| formula | space group | method | result |
|---|---|---|---|
| tetragonal ZrPt6Al | P4/mmm | EAM (force field) | shear modulus (Hill average) 29.23 GPa; Young's modulus (Hill average) 83.34 GPa; elastic constant C11 209.7 GPa; elastic constant C12 176.6 GPa; elastic constant C13 171.3 GPa; elastic constant C33 219.8 GPa |
| tetragonal Ag5Cu3 | P4/mmm | EAM (force field) | shear modulus (Hill average) 29.52 GPa; Young's modulus (Hill average) 81.44 GPa; elastic constant C11 148.4 GPa; elastic constant C12 78.64 GPa; elastic constant C13 108.3 GPa; elastic constant C33 128.0 GPa |
| orthorhombic NbNiMo4 | Cmmm | SevenNet-0 (machine-learned potential) | shear modulus (Hill average) 45.13 GPa; Young's modulus (Hill average) 126.2 GPa; Poisson's ratio (Hill average) 0.398; longitudinal speed of sound in a polycrystal 5.291 km/s; transverse speed of sound in a polycrystal 2.179 km/s; elastic Debye temperature 293.9 K |
| tetragonal Sc3HfZn4 | P4/mmm | MACE-MPA-0 (machine-learned potential) | shear modulus (Hill average) 43.26 GPa; Young's modulus (Hill average) 107.6 GPa; elastic constant C11 96.57 GPa; elastic constant C12 53.45 GPa; elastic constant C13 57.21 GPa; elastic constant C33 101.0 GPa |
| Ti4CrN5 | R-3m | PET-OMat-S (machine-learned potential) | shear modulus (Hill average) 142.6 GPa; Young's modulus (Hill average) 360.7 GPa; elastic constant C11 453.0 GPa; elastic constant C12 160.5 GPa; elastic constant C13 169.8 GPa; elastic constant C33 397.6 GPa |
| rhombohedral GeSi6C6Sn | R3m | SevenNet-0 (machine-learned potential) | shear modulus (Hill average) 66.29 GPa; Young's modulus (Hill average) 173.9 GPa; elastic constant C11 259.9 GPa; elastic constant C12 90.59 GPa; elastic constant C13 105.3 GPa; elastic constant C33 264.7 GPa |
| cubic SrMgAl4 | F-43m | MACE-MPA-0 (machine-learned potential) | shear modulus (Hill average) 20.38 GPa; Young's modulus (Hill average) 54.20 GPa; elastic constant C11 75.40 GPa; elastic constant C12 41.81 GPa; elastic constant C44 23.20 GPa; Poisson's ratio (Hill average) 0.330 |
| KB2BiO6 | R-3 | SevenNet-0 (machine-learned potential) | shear modulus (Hill average) 22.74 GPa; Young's modulus (Hill average) 57.02 GPa; elastic constant C11 104.5 GPa; elastic constant C12 21.60 GPa; elastic constant C13 22.53 GPa; elastic constant C33 39.87 GPa |
| tetragonal Nb5In11 | P4mm | MACE-MPA-0 (machine-learned potential) | shear modulus (Hill average) 26.99 GPa; Young's modulus (Hill average) 74.07 GPa; elastic constant C11 127.2 GPa; elastic constant C12 108.0 GPa; elastic constant C13 71.65 GPa; elastic constant C33 121.6 GPa |
| PtPd6Cu | P4/mmm | PET-OMat-S (machine-learned potential) | shear modulus (Hill average) 45.22 GPa; Young's modulus (Hill average) 124.7 GPa; elastic constant C11 203.1 GPa; elastic constant C12 163.5 GPa; elastic constant C13 153.6 GPa; elastic constant C33 200.1 GPa |
| hexagonal Zr6CrAs2 | P-62m | SevenNet-0 (machine-learned potential) | shear modulus (Hill average) 17.89 GPa; Young's modulus (Hill average) 51.09 GPa; elastic constant C11 161.7 GPa; elastic constant C12 115.4 GPa; elastic constant C13 103.6 GPa; elastic constant C33 120.2 GPa |
| Fe2Co4AlIn | P4/nmm | SevenNet-l3i5 (machine-learned potential) | shear modulus (Hill average) 57.87 GPa; Young's modulus (Hill average) 158.3 GPa; elastic constant C11 315.6 GPa; elastic constant C12 107.5 GPa; elastic constant C13 178.3 GPa; elastic constant C33 232.8 GPa |
| monoclinic Li2C2N2SeS | Pm | PET-MAD-S 1.6 (machine-learned potential) | shear modulus (Hill average) 5.32 GPa; Young's modulus (Hill average) 14.35 GPa; Poisson's ratio (Hill average) 0.348; longitudinal speed of sound in a polycrystal 3.689 km/s; transverse speed of sound in a polycrystal 1.781 km/s; elastic Debye temperature 213.1 K |
| hexagonal Mo3Ir2Ni | P-6m2 | PET-OMat-S (machine-learned potential) | shear modulus (Hill average) 97.47 GPa; Young's modulus (Hill average) 259.1 GPa; elastic constant C11 356.6 GPa; elastic constant C12 224.3 GPa; elastic constant C13 157.7 GPa; elastic constant C33 483.7 GPa |
| Ba2Y2O5 | P21/c | SevenNet-l3i5 (machine-learned potential) | shear modulus (Hill average) 8.71 GPa; Young's modulus (Hill average) 24.48 GPa; Poisson's ratio (Hill average) 0.406; longitudinal speed of sound in a polycrystal 3.788 km/s; transverse speed of sound in a polycrystal 1.511 km/s; elastic Debye temperature 172.6 K |
| cubic Ba4As2S | Fd-3m | PET-OMAD-S (machine-learned potential) | shear modulus (Hill average) 8.46 GPa; Young's modulus (Hill average) 23.04 GPa; elastic constant C11 35.20 GPa; elastic constant C12 24.18 GPa; elastic constant C44 11.27 GPa; Poisson's ratio (Hill average) 0.362 |
| Mo3Ru2Ni | P-6m2 | PET-OMat-S (machine-learned potential) | shear modulus (Hill average) 74.63 GPa; Young's modulus (Hill average) 202.3 GPa; elastic constant C11 314.2 GPa; elastic constant C12 212.5 GPa; elastic constant C13 168.1 GPa; elastic constant C33 377.5 GPa |
| Li3UO4 | P2/c | SevenNet-l3i5 (machine-learned potential) | shear modulus (Hill average) 28.38 GPa; Young's modulus (Hill average) 74.95 GPa; highest zone-centre vibration of the computed cell 670.1 cm⁻¹; energy relative to the I4/mmm order 49.21 meV/atom; Poisson's ratio (Hill average) 0.320; longitudinal speed of sound in a polycrystal 4.230 km/s |
| tetragonal SrAuSeF | P4/nmm | LDA | shear modulus (Hill average) 26.97 GPa; Young's modulus (Hill average) 72.34 GPa; elastic constant C11 129.2 GPa; elastic constant C12 59.21 GPa; elastic constant C13 62.94 GPa |
| hexagonal PuFe3B2 | P6/mmm | MACE-MPA-0 (machine-learned potential) | shear modulus (Hill average) 104.9 GPa; Young's modulus (Hill average) 273.0 GPa; elastic constant C11 366.2 GPa; elastic constant C12 150.1 GPa; elastic constant C13 184.4 GPa; elastic constant C33 295.2 GPa |
| Sn7Si5 | Pm | PET-MAD-S 1.6 (machine-learned potential) | shear modulus (Hill average) 29.12 GPa; Young's modulus (Hill average) 73.99 GPa; Poisson's ratio (Hill average) 0.270; Vickers hardness (empirical estimate) 4.398 GPa; longitudinal speed of sound in a polycrystal 4.403 km/s; transverse speed of sound in a polycrystal 2.470 km/s |
| Ta2Ni2AlIn | P-4m2 | SevenNet-l3i5 (machine-learned potential) | shear modulus (Hill average) 14.38 GPa; Young's modulus (Hill average) 41.62 GPa; elastic constant C11 154.6 GPa; elastic constant C12 144.6 GPa; elastic constant C13 91.76 GPa; elastic constant C33 218.8 GPa |
| Hf5Sc2N3 | R-3m | PET-MAD-S 1.6 (machine-learned potential) | shear modulus (Hill average) 88.17 GPa; Young's modulus (Hill average) 213.3 GPa; elastic constant C11 258.2 GPa; elastic constant C12 57.24 GPa; elastic constant C13 56.66 GPa; elastic constant C33 244.7 GPa |
| orthorhombic CdGePSb | I212121 | PET-OMat-S (machine-learned potential) | shear modulus (Hill average) 24.06 GPa; Young's modulus (Hill average) 61.91 GPa; Poisson's ratio (Hill average) 0.287; longitudinal speed of sound in a polycrystal 3.986 km/s; transverse speed of sound in a polycrystal 2.179 km/s; elastic Debye temperature 239.2 K |